| Compound | Symmetry | Theory | Result |
|---|---|---|---|
| NbWTe4 | #8 | r²SCAN+rVV10 | crystal density 8.275 g/cm³; average nearest-neighbor distance ⟨dNN⟩ 2.738 angstrom; lattice parameter a 14.03 angstrom; unit-cell edge length b 3.632 angstrom; c-axis length 6.272 angstrom; interaxial angle β in the conventional cell 98.70 ° |
| Al3Y3AgCuIn | #174 | r2SCAN | crystal density 5.546 g/cm³; average nearest-neighbor distance ⟨dNN⟩ 2.789 angstrom; lattice parameter a 7.169 angstrom; c-axis length 4.264 angstrom; mean In-site bond distance (CN = 9) 3.012 angstrom |
| BeHg3TeSe3 | #8 | PBEsol | crystal density 7.522 g/cm³; average nearest-neighbor distance ⟨dNN⟩ 2.481 angstrom; lattice parameter a 15.75 angstrom; unit-cell edge length b 4.207 angstrom; c-axis length 7.318 angstrom; interaxial angle β in the conventional cell 117.4 ° |
| Pb3ZnS4 | Pmn21 | HSE06 | crystal density 6.614 g/cm³; average nearest-neighbor distance ⟨dNN⟩ 2.562 angstrom; lattice parameter a 11.26 angstrom; unit-cell edge length b 6.029 angstrom; c-axis length 6.032 angstrom; mean Zn-site bond distance (CN = 6) 2.851 angstrom |